Computed values

compound, space group, system, functional, remark, result
H transfer from adsorbed CH3CCH2 to the Ni/Si-terminated NiSi(010) surface (unit cell with b < a < c) to give CH3CCH* and H*, -, -, optB88-vdW//rev-vdW-DF2, not checked against measurements, Δ_rE for separately adsorbed species -0.19 eV
a-In-Ga-O (cation ratio In:Ga = 1:1), -, "O atom (bonded to 3 In and 1 Ga; 3.97 Å from the defect) at an O vacancy (charge +2; the missing O was bonded to 2 In and 1 Ga; nearest metals In at 2.1 Å, In at 2.7 Å, Ga at 3.0 Å, Ga at 3.0 Å and Ga at 3.2 Å)", DFT-r2SCAN, such values missed their lab check; a learned potential made the glass; includes a lasting rearrangement of the glass, oxygen-17 quadrupolar coupling C_Q 1.68 MHz; quadrupole asymmetry parameter η 0.32
ZrC (zirconium monocarbide), #225, "substitutional tin on the carbon site, element-rich limits at μ_i = μ_i(pure element) or where a vacancy formation energy reaches zero, other compounds neglected", optB86b-vdW on r2SCAN geometries, not checked against measurements, heat of solution of bulk tin at the Zr-rich limit 4.45 eV; heat of solution of bulk tin at the C-rich limit 5.64 eV
β-gallia, -, "complex of substitutional lithium on the gallium site and substitutional zinc on the gallium site, charge 0, spin 1/2, on the Ga site with 4 O at a mean 1.84 Å and the Ga site with 4 O at a mean 1.84 Å, about C1 symmetry, nucleus: Ga with 6 O at 1.94 to 2.09 Å, 1.98 Å from the atom with the most spin", DFT-HSE06, the isotropic part lacks core polarization, "⁶⁹Ga isotropic hyperfine coupling -54.6 MHz; b(⁶⁹Ga) (axial hf term, A∥ = a + 2b) 0.45 MHz"
a-HfO2 terminated by OH at an areal density of 6.7 nm⁻², -, "band of the bend of OH bonded to two Hf (the 2nd highest in wavenumber of 7 such; one mode per cell) at the reacting site after the step O-HfCl3* + H2O → O-HfCl2(OH)* + HCl (earlier: HfCl4 binds at O-H and loses Cl as HCl), lateral cell size 1.2 nm²", rev-vdW-DF2, "such values missed their lab check in r2SCAN+rVV10; one small patch, and a learned potential made the glass; the product may have lower forms", band position (harmonic approximation) 908 cm^-1
Ir interstitial in a-CaMgSi2O6, -, midgap Fermi level, r2SCAN+rVV10 on r2SCAN geometries, not checked against measurements; a learned potential made the glass, minimum-energy charge state q 1 e
wurtzite aluminium nitride, #186, "substitutional zinc on the aluminum site, charge +1, spin 1, about Cs symmetry, nucleus: Al with 4 N at 1.87 to 1.91 Å, 1.91 Å from the atom with the most spin, mean of 3 alike", PBEsol on HSE06 geometries, -, aluminum-27 nuclear quadrupole coupling eQV_zz/h 3.83 MHz; site spin magnetisation (Voronoi-cell integration) 0.002 electrons
α-cristobalite SiO2(101) surface with 4.9 single silanol groups per nm², -, "O atom (in C4H10InO3; bonded to O and C) of the adsorbed product of the step O-InEt2* + O3 → O-InEt(OOOEt)* (earlier: InEt3 binds at O-H and loses Et as C2H6), coverage 0.61 × 10¹⁴ cm⁻²", HSE06 ΔSCF on r2SCAN+rVV10 geometries, not checked against measurements; the product may have lower forms, O 1s core-level shift with respect to O bound to another O in gaseous O3 -2.30 eV
RuTi, Pm-3m, "cleavage on the (110) plane, cut between atomic planes 2.17 Å apart, with Ru and Ti outermost on both sides", DFT-r2SCAN, -, rigid decohesion energy at an opening of 0.15 Å 0.143 J/m^2; rigid decohesion energy at an opening of 0.3 Å 0.501 J/m^2; rigid decohesion energy at an opening of 0.45 Å 0.984 J/m^2; rigid decohesion energy at an opening of 0.6 Å 1.524 J/m^2; rigid decohesion energy at an opening of 0.8 Å 2.245 J/m^2; rigid decohesion energy at an opening of 1.05 Å 3.068 J/m^2
single manganese atom on the (111) face of palladium, -, -, transition-state theory on r2SCAN+rVV10 with PBEsol's prefactor, "this method missed its lab check on barriers; the slab's magnetism may be an artefact; only a scale, as the barrier is under 3 kT", hop frequency per pathway in the easiest direction at 250 °C 1.8e+11 s⁻¹; hop frequency per pathway in the easiest direction at 400 °C 3.1e+11 s⁻¹
AbC BcA-stacked parallel bilayer of CdI2-structured ZnCl2 on PtS2, -, "site letters run upward, cations lowercase and anions uppercase, layers constrained to equal in-plane lattice constants", HSE06 on r2SCAN+rVV10 geometries, not checked against measurements, "vacuum-aligned VBM (upper-side vacuum as zero, at 0.50 of the Γ-to-K path) -6.934 eV; fraction of the VBM state localized on layer 1 from the bottom 99 %; fraction of the VBM state localized on layer 2 from the bottom 1 %; energy of the conduction band bottom at 0.46 of the Γ-to-M distance, measured from the vacuum level above -4.253 eV; CBM weight on layer 1 from the bottom 99 %; CBM weight on layer 2 from the bottom 1 %"
the product complex of the gas-phase ligand exchange TiHCpCl2 + SiH4 → TiH2CpCl + SiH3Cl, -, singlet, PBE0-D3(BJ)//ωB97X-D3(BJ), not checked against measurements, ΔH(298 K) relative to separated reactants 32.4 kJ/mol
sixfold-coordinated site on GaF3(01-12), -, "ligand transfer F* + TiCl4 → Cl* + TiFCl3, which hands Cl to a top Ga atom (originally bonded to 6 F), lateral cell area of 2.01 nm²", rev-vdW-DF2//r2SCAN+rVV10, r2SCAN+rVV10 missed its lab check on barriers; a higher saddle may lie on the way; a more strongly bound state lies off this path; the saddle covers only part of the step; the saddle may be that of another motion, "overall barrier height with desorption, max(E_j − E_i) for state j after state i 0.95 eV"
gas-phase protolysis RuCp2 + CH3C(O)OH → Ru(CH3C(O)O)Cp + CpH, -, -, PBE0-D3(BJ)//ωB97X-D3(BJ), the same calculation in ωB97M-V missed its lab check on activation energies; the saddle lies below the separated products, activation enthalpy at 298 K relative to the separated reactants on the singlet surface 196.0 kJ/mol
CH3 on silicon-terminated tetragonal MoSi2(112) with a pre-existing (CH3)3CN coverage of 2.4 per nm², -, simulation cell of 1.65 nm² in the surface plane, r2SCAN+rVV10//rev-vdW-DF2, the same calculation in rev-vdW-DF2 missed its lab check on clean surfaces; the clean surface's cell may differ in width, ΔE_ads relative to the clean surface (positive = weaker adsorption) 0.36 eV
a Si vacancy with added H near the interface of SiO2 on Si0.75Ge0.25(001) strained to Si, -, 0.9 Å into the Si0.75Ge0.25 from interface 1, DFT-HSE06, one site in one model; one charge is only metastable; the passivant doesn't stay bonded at the defect; the defect moves or rebonds away from this site; includes a wider rearrangement of the stack; this method missed its lab check, "trap energy E_T − E_V for the +1/0 transition, with respect to the Si0.75Ge0.25 valence band -0.02 eV"
the reaction Mo(CH2CHCH2)Cp(CO)2* → Mo(CH2CHCH2)(CO)2* + (Cp)* on Mo(321) precovered with 6.6 CO per nm², -, 1.67 nm² cell, optB88-vdW//rev-vdW-DF2, "the same calculation in rev-vdW-DF2 missed its lab check on clean surfaces' barriers; the barrier may be far too high, as the path may not begin at the reactant's lowest pose; the path may rise further; any barrier to entering the layer is left out; only an estimate, as no saddle converged", TS energy vs. gas-phase reactant -0.57 eV
hexagonal wurtzite Al0.75Y0.25N(0001) slab between the N-terminated (111) surfaces of two HfN electrodes shorted together, -, "8-cation-layer film, minority cations ordered in zigzag chains, NaCl-type HfN electrodes strained to the film's lattice, monodomain, sharp interfaces", PBEsol with a finer k-mesh on r2SCAN+rVV10 geometries, the same calculation in r2SCAN+rVV10 missed its lab check; an electrode reconstructed; includes any change in the interface's bonding, n-type SBH difference between polarization states (away from minus toward the electrode) 0.73 eV
the reaction HCHO* → HCO* + H* on Ir(111) precovered with 3.1 acac per nm², -, "1.61 nm² cell, acac: acetylacetonate", RPBE//rev-vdW-DF2, "the layer rearranges into a higher form than its reference, and a lower one may exist; the layer has a lower arrangement that the search missed; the search may have missed a lower arrangement of the layer; the saddle is mainly another motion than the bond's breaking; the reactant is unbound in this method, so this means little", activation energy from the adsorbed reactant 0.10 eV
one hydrogen atom incorporated in MnP-type RhSi at the silicon lattice site 4.2 Å below the (011) surface terminated by silicon, -, "b<a<c, H to one side of the vacancy, vacancy creation included", RPBE on rescaled rev-vdW-DF2 geometries, the same calculation in rev-vdW-DF2 missed its lab check on pure metals, "E_f(H_Si) with μ_H = ½ E(H2, g) and μ_Si from bulk Si 2.56 eV"
W2N (ditungsten nitride), #141, "freestanding nanowire (growth direction [110], diameter 0.55 nm), 12 atoms/cell, cell formula W8N4, 300 K, I ∥ wire axis", PBEsol on rescaled r2SCAN geometries, "not checked against measurements; partly reconstructed from the ideal cut; functionals differ widely on its moments; its moments gain little, and may vanish with more k-points; very sensitive to the Fermi level", conductance in the ballistic limit 0.504 G₀; ballistic conductance per unit area 0.165 ×10¹⁵ S/m²; ballistic conductance per unit area relative to bulk 0.182; ratio of electrical conductivity to that of the bulk for a common constant relaxation time 0.0273; percentage of ballistic conductance from the spin channel that dominates transport 55 %
rhombohedral lanthanum aluminum oxide, #167, "complex of substitutional fluorine on the oxygen site and substitutional strontium on the lanthanum site, most stable configuration of each charge state", HSEsol, not checked against measurements, (+/0) donor level above the valence band 0.06 eV
MgO, Fm-3m, "Ti on Mg's site, charge +2", HSE06 (partly with r2SCAN force constants) + T-matrix, not checked against measurements; the defect's scattering is probably a little low; a charged defect's resonance can depend on the cell's size, "lowest resonance frequency in phonon scattering from the phase shifts, including broad resonances 11 THz"
an O vacancy with added 2 H near the interface of monoclinic HfO2(001) on amorphous SiO2, -, 5.9 Å into the monoclinic HfO2 from interface 1, DFT-HSE06, one site in one model; an unsure charge correction; its depth differs with its charge; not checked against measurements, binding energy (positive if bound) relative to 2 separate atoms of interstitial H 4.7 Å into the monoclinic HfO2 (Fermi level at the CBM of monoclinic HfO2) 1.05 eV